Simulation summary

cubic Fr$_{2}$NiCl$_{6}$ in Fm-3m, #225, neutral Cu$_\text{i}$ center, pure-element reservoirs, 36-atom supercell by rMS-RPBEl (remark: doubtful: it includes the strain energy of another functional's geometry) => energy of formation -0.71 eV
hexagonal Ti$_{6}$PtTe$_{2}$ in P-62m, #189, neutral v$_\text{Te}$ center, pure-element reservoirs, 27-atom supercell by DFT (r2SCAN) => energy of formation 4.18 eV
Ga4Al2N5P in Cm, neutral Ga-on-Al antisite (next to 4 N), 36-atom cell, from the pure elements by DFT (r2SCAN) => energy of formation 1.73 eV
ScHf3Zr2 in P-62m, neutral Zr-on-Sc antisite, 48-atom cell, from the pure elements by MS-PBEl (remark: doubtful: it includes the strain energy of another functional's geometry) => energy of formation 0.07 eV
orthorhombic Ti$_{2}$WPd$_{3}$Ge$_{3}$ in Amm2, #38, neutral v$_\text{Pd}$ center (site 1 of 2), pure-element reservoirs, 36-atom supercell by DFT-PBEsol => energy of formation 1.43 eV
BaFeNiP2 in C2, neutral Ni vacancy, 30-atom cell, from the pure elements by DFT (r2SCAN) => energy of formation 1.72 eV
Pt6PdSn in P4/mmm, neutral Pd vacancy, 32-atom cell, from the pure elements by OFR2 (remark: doubtful: it includes the strain energy of another functional's geometry) => energy of formation 1.01 eV
tetragonal ScPd$_{2}$In$_{7}$ in I4/mmm, #139, neutral v$_\text{In}$ center (4-fold site), pure-element reservoirs, 30-atom supercell by hybrid DFT (HSE06) (remark: doubtful: it includes the strain energy of another functional's geometry) => energy of formation 1.24 eV